Computed values

Formula  Space group  System  Theory  Result
Y₃Sc₃In₂N₈ (yttrium scandium indium nitride)  P2/m, No. 10  -  DFT-r2SCAN  electron effective mass 0.33 mₑ
CdGa₂SnAs₄ (cadmium gallium tin arsenide)  I4̄2m, No. 121  -  DFT-r2SCAN  bulk modulus B_0 63 GPa
Cd6TiO8  Fm-3m  -  DFT-HSE06  calculated E_g (direct) 1.631 eV
In₄Al₃N₇ (indium aluminum nitride)  R3m, No. 160  on the lattice of Sc4Al3N7  DFT-HSE06  electron effective mass 0.25 mₑ